Within PBEsol+D3, rhombohedral Rb₄MgP₂ (space group No. 166) is found to have an energy of formation of -0.33 eV per atom.